DFT results

We ran SCAN on monoclinic Cr5Te6Se2 [C2/m, monoclinic] and found that its D(E) averaged from about 0.4 eV below to about 0.4 eV above EF is 0.291 states/eV per atom, its spin polarization near the Fermi level is 56.07 % and its maximum spin magnetic moment on a single atom is 3.353 μB.
We ran r²SCAN on a (10-10)-oriented surface of hexagonal TiMnGaC [P63mc, hexagonal] (12.8-Å-thick slab) (remark: doubtful) and found that its WF is 3.77 eV.